| Crystal | Space group | Method | Result |
|---|---|---|---|
| tricopper silicide (Cu$_{3}$Si) | Pm$\bar{3}$m, #221 | r2SCAN meta-GGA | scattering efficiency per unit path length and solid angle of the strongest Raman peak 0 ×10⁻⁹ per cm per sr; Raman scattering efficiency dS/dΩ summed over all modes 0 ×10⁻⁹ per cm per sr |
| ScRh$_{3}$ | Pm$\bar{3}$m, #221 | r2SCAN meta-GGA | scattering efficiency per unit path length and solid angle of the strongest Raman peak 0 ×10⁻⁹ per cm per sr; Raman scattering efficiency dS/dΩ summed over all modes 0 ×10⁻⁹ per cm per sr |
| B2 ScRu | - | r2SCAN meta-GGA | scattering efficiency per unit path length and solid angle of the strongest Raman peak 0 ×10⁻⁹ per cm per sr; Raman scattering efficiency dS/dΩ summed over all modes 0 ×10⁻⁹ per cm per sr |
| Mn$_{3}$AlC | Pm$\bar{3}$m, #221 | r2SCAN meta-GGA | scattering efficiency per unit path length and solid angle of the strongest Raman peak 0 ×10⁻⁹ per cm per sr; Raman scattering efficiency dS/dΩ summed over all modes 0 ×10⁻⁹ per cm per sr |
| W7Mo | Im-3m | r2SCAN meta-GGA | scattering efficiency per unit path length and solid angle of the strongest Raman peak 0 ×10⁻⁹ per cm per sr; Raman scattering efficiency dS/dΩ summed over all modes 0 ×10⁻⁹ per cm per sr |
| inverse perovskite Ti$_{3}$InN | - | r2SCAN meta-GGA | scattering efficiency per unit path length and solid angle of the strongest Raman peak 0 ×10⁻⁹ per cm per sr; Raman scattering efficiency dS/dΩ summed over all modes 0 ×10⁻⁹ per cm per sr |
| Y$_{3}$MgO | Pm$\bar{3}$m, #221 | r2SCAN meta-GGA | scattering efficiency per unit path length and solid angle of the strongest Raman peak 0 ×10⁻⁹ per cm per sr; Raman scattering efficiency dS/dΩ summed over all modes 0 ×10⁻⁹ per cm per sr |
| L12 Pt$_{3}$In | Pm$\bar{3}$m, #221 | r2SCAN meta-GGA | scattering efficiency per unit path length and solid angle of the strongest Raman peak 0 ×10⁻⁹ per cm per sr; Raman scattering efficiency dS/dΩ summed over all modes 0 ×10⁻⁹ per cm per sr |
| cubic antiperovskite Ca3GeO | Pm-3m | r2SCAN meta-GGA | scattering efficiency per unit path length and solid angle of the strongest Raman peak 0 ×10⁻⁹ per cm per sr; Raman scattering efficiency dS/dΩ summed over all modes 0 ×10⁻⁹ per cm per sr |
| VCo$_{3}$ | Pm$\bar{3}$m, #221 | r2SCAN meta-GGA | scattering efficiency per unit path length and solid angle of the strongest Raman peak 0 ×10⁻⁹ per cm per sr; Raman scattering efficiency dS/dΩ summed over all modes 0 ×10⁻⁹ per cm per sr |
| Cu3Au-type VPt$_{3}$ | - | r2SCAN meta-GGA | scattering efficiency per unit path length and solid angle of the strongest Raman peak 0 ×10⁻⁹ per cm per sr; Raman scattering efficiency dS/dΩ summed over all modes 0 ×10⁻⁹ per cm per sr |
| L12 Ni$_{3}$Ge | - | r2SCAN meta-GGA | scattering efficiency per unit path length and solid angle of the strongest Raman peak 0 ×10⁻⁹ per cm per sr; Raman scattering efficiency dS/dΩ summed over all modes 0 ×10⁻⁹ per cm per sr |
| Ti3VN4 | Pm-3m | r2SCAN meta-GGA | scattering efficiency per unit path length and solid angle of the strongest Raman peak 0 ×10⁻⁹ per cm per sr; Raman scattering efficiency dS/dΩ summed over all modes 0 ×10⁻⁹ per cm per sr |
| aluminum trifluoride (AlF$_{3}$) | Pm$\bar{3}$m, #221 | r2SCAN meta-GGA | scattering efficiency per unit path length and solid angle of the strongest Raman peak 0 ×10⁻⁹ per cm per sr; Raman scattering efficiency dS/dΩ summed over all modes 0 ×10⁻⁹ per cm per sr; orientationally averaged clamped-ion permittivity 1.85 |
| awaruite (FeNi$_{3}$) | - | r2SCAN meta-GGA | scattering efficiency per unit path length and solid angle of the strongest Raman peak 0 ×10⁻⁹ per cm per sr; Raman scattering efficiency dS/dΩ summed over all modes 0 ×10⁻⁹ per cm per sr |
| β-brass (CuZn) | Pm-3m | r2SCAN meta-GGA | scattering efficiency per unit path length and solid angle of the strongest Raman peak 0 ×10⁻⁹ per cm per sr; Raman scattering efficiency dS/dΩ summed over all modes 0 ×10⁻⁹ per cm per sr |